DFT results

When the gas-phase protolysis Co(EtCp)2 + CH3OH → Co(CH3O)(EtCp) + EtCpH (EtCpH: 1-ethylcyclopentadiene) is calculated with transition-state theory with Eckart tunneling on r2SCAN-D4//ωB97X-D3(BJ) (remark: the same calculation in ωB97M-V missed its lab check on rates; needs a change of spin, so may be far slower; another path, which needs no crossing of spins, may set the rate), the quartet-channel log₁₀[k_HPL/(cm³ molecule⁻¹ s⁻¹)] at 100 °C is -26.1, the quartet-channel log₁₀[k_HPL/(cm³ molecule⁻¹ s⁻¹)] at 200 °C is -23.5, the quartet-channel log₁₀[k_HPL/(cm³ molecule⁻¹ s⁻¹)] at 300 °C is -21.8 and the quartet-channel log₁₀[k_HPL/(cm³ molecule⁻¹ s⁻¹)] at 400 °C is -20.6. We ran DFT (PBEsol) on a single Cu adatom on two layers of pseudomorphic Ni on Ru(0001) (remark: the added element's arrangement is assumed) and found that its nearest-neighbour distance to Ni at the saddle point for the most facile hop is 2.28 Å, its vertical distance above the clean surface's outermost atom at the saddle of the minimum-barrier hop is 1.47 Å, its QTAIM (Bader) charge at the saddle point of the lowest-barrier hop is 0.01 e and its absolute value of the Hirshfeld-projected spin moment on the adatom, easiest-hop TS is 0.02 μB. When an O atom (bonded to 3 In and 1 Ga; 2.98 Å from the defect) at interstitial H (charge +1; as a hydroxyl; nearest metals In at 2.6 Å, Ga at 2.7 Å, In at 2.7 Å, In at 3.3 Å and In at 3.4 Å) in amorphous multicomponent oxide with In, Ga and Zn cations in a mole ratio of 10:1:1 is calculated with HSE06 on r2SCAN geometries (remark: such values missed their lab check; a learned potential made the glass; includes a lasting rearrangement of the glass), the electric quadrupole coupling constant C_Q of the O-17 nucleus is -1.74 MHz. When GeTe in R3m (polar rhombohedral structure, in uniaxial strain normal to (10-10), lateral lattice held) is calculated with r2SCAN meta-GGA, the d(Ge–Te) of the most stretched bond at tensile strain ε = 0% is 2.817 Å, the d(Ge–Te) of the most stretched bond at tensile strain ε = 1.2% is 2.840 Å, the d(Ge–Te) of the most stretched bond at tensile strain ε = 2.1% is 2.867 Å, the d(Ge–Te) of the most stretched bond at tensile strain ε = 2.6% is 2.882 Å, the d(Ge–Te) of the most stretched bond at tensile strain ε = 3% is 2.901 Å and the d(Ge–Te) of the most stretched bond at tensile strain ε = 3.4% is 2.935 Å. When an In atom (bonded to 5 O; 2.49 Å from the defect) at an O vacancy holding one H (charge +1; as H on metal; the missing O was bonded to 2 In and 1 Ga; nearest metals Ga at 1.8 Å, In at 2.5 Å, In at 2.5 Å, Zn at 3.2 Å and In at 3.6 Å) in amorphous multicomponent oxide with In, Ga and Zn cations in a mole ratio of 5:1:6 is calculated with LAK on r2SCAN geometries (remark: such values missed their lab check, which had only other elements; a learned potential made the glass), the C_Q(¹¹⁵In) is -271 MHz. We ran r2SCAN on r2SCAN+rVV10 geometries on reacted SiI4 (split into I3Si (on Hf and O) and I (on Hf)) on hydroxylated m-HfO2(-111) with terminal and bridging OH coverages of 2.3 and 2.3 nm⁻² (0.76 nm⁻² coverage) (remark: other products may be lower) and found that its vacuum level with the adsorbate relative to that of the adsorbate-free surface is 0.19 eV. When the second TS in the aqueous Ga-Sb bond-breaking reaction between HBr and the Ga(OH)2(H2O)-SbH2 cluster model of GaSb (3 further explicit waters, etchant at 1 mol/L, its parts already together, a path on which the metal first binds the new group; at this point: H transfer) is calculated with ωB97M-V/SMD//B3LYP-D4, the Wiberg bond index (WBI) for the Ga-Sb bond to the departing group is 0.81, the IAO-derived charge of the gallium center is 0.87 e and the intrinsic atomic orbital (IAO) charge of the departing antimony is 0.44 e. We ran r2SCAN meta-GGA on interstitial O next to interstitial O in zinc-blende SiGe in F-43m (an ordered alloy, charge 0, Cs symmetry, local vibrational mode: the 2nd highest of 7, mainly a stretch of Si-O) and found that its harmonic wavenumber is 945 cm-1, its harmonic mode frequency ω (64-site supercell, Brillouin zone sampled at one point) is 939 cm-1, its harmonic frequency with ¹⁸O replacing ¹⁶O at both O sites of the defect is 904 cm-1 and its harmonic vibrational frequency with silicon-30 substituted for silicon-28 at a site 1.61 Å from the defect's oxygen atom is 937 cm-1.